Simulation summary

With spin-polarised G₀W₀@r2SCAN+U (with r2SCAN+U's spin-orbit coupling added), we obtain for wolframite-type iron tungstate (start: r²SCAN+U) an energy of the lowest empty d state above the CBM (G0W0 on r2SCAN+U, with SOC) of 0.00 eV.